DFT results

- Cu2MoTe4 [I-42m]: r²SCAN bulk modulus 20 GPa